Simulation summary

[WC] BaMgS2 (Pmmn), (001) surface, 9.4 Å film: ionization potential = 4.39 eV
[SG4] BaAu2GaAl (I-4m2), (100) surface, 6.7 Å film: work function = 3.16 eV